a Si dangling bond (backed by one Ge, one O and one Si) near the interface of HfO2/SiO2 on Si0.5Ge0.5(001) strained to Si, 0.7 Å into the Si0.5Ge0.5 from interface 1, the upper (001) face of Si0.5Ge0.5 against SiO2, total charge 0, reaction: Si• + HCl → Si-Cl + H by LC-ωPBE (remark: one path at one site in one model; the released atom ends up bonded, not free; not checked against measurements) -> energy of the initial state relative to the neutral dangling bond alone and HCl in the gas 0.78 eV
•Si≡C3 defect near the interface of SiO₂ on polar-face 4H-SiC in model 3, 0.6 Å into the 4H-SiC from interface 1, the Si face, (0001), of 4H-SiC against SiO2, total charge 0, reaction: Si• + HCl → Si-Cl + H by RPBE (remark: one path at one site in one model; the released atom ends up bonded, not free; not checked against measurements) -> energy of the initial state relative to the neutral dangling bond alone and HCl in the gas 0.81 eV, energy of the transition state relative to the neutral dangling bond alone and HCl in the gas 1.37 eV, energy of the final state relative to the neutral dangling bond alone and HCl in the gas -1.21 eV